Simulation summary

When the band of the Si-O stretch of OH bonded to Si (mixed with the motion of the slab's own bonds; one mode per cell) at the reacting site before the step O-H* + SiMe3(NMe2) → O-SiMe3* + HNMe2 on dried non-crystalline SiO<sub>2</sub> with strained, surface-exposed Si and an areal density of 1.4 free OH per nm² (simulation cell of 1.5 nm²) is calculated with r2SCAN+rVV10 (remark: one small patch, and a learned potential made the glass), the share of the named motion in the band is 80 %.
When the band of the rock of GeH3 bonded to Si (mixed with the motion of the slab's own bonds; 4 modes per cell) at the reacting site after the step Ge2H6(g) → GeH3* + GeH3* (at two neighbouring top atoms (bare Si and bare Si)) on Si(111) with adsorbed H covering the rest of the surface (simulation cell of 1.2 nm²) is calculated with r2SCAN+rVV10 (remark: the product may have lower forms; less sure, as it couples to atoms that were held), the share of the named motion in the band is 76 %.
We ran r2SCAN+rVV10 on the band of the twist of CH2 bonded to C and N (mixed with the wag of CH2 bonded to C and N; the higher in wavenumber of 2 such; one mode per cell) at the reacting site before the step O-H* + O-SiH2(NEt2)* → (O)2SiH2* + HNEt2 (earlier: SiH2(NEt2)2 binds at O-H and loses NEt2 as HNEt2) on amorphous InGaZnO<sub>4</sub> slab bearing 6.9 OH per square nanometer of surface (simulation cell of 1.2 nm²) (remark: one small patch, and a learned potential made the glass) and found that its share of the named motion in the band is 54 %.